{"formula": "AlFe₆Mn", "sg": "#65", "xc": "r²SCAN", "volume [Å³/atom]": 12.0}
{"formula": "MgIn4ON4", "sg": "Pmc21", "xc": "HSE06", "calculated band gap [eV]": 0.92}
{"formula": "IrMg", "sg": "#221", "xc": "r2SCAN+rVV10", "volume [Å³/atom]": 14.6}
{"formula": "Ti₄Mg₂N₃", "sg": "#166", "xc": "r²SCAN", "volume [Å³/atom]": 12.9}
{"formula": "Ba₁₂SrO₂₀", "sg": "#139", "xc": "r²SCAN", "volume [Å³/atom]": 18.2}
{"formula": "Y₄O₃N₂", "sg": "#63", "case": "neutral V_N", "xc": "r²SCAN", "change of the net moment by a vacancy [μB]": 0.00}
{"formula": "L12 triiron aluminide", "xc": "r²SCAN", "volume [Å³/atom]": 12.1}
{"formula": "Ni₅Co₄Fe", "sg": "#65", "xc": "r²SCAN", "shear modulus [GPa]": 105, "Young's modulus [GPa]": 271}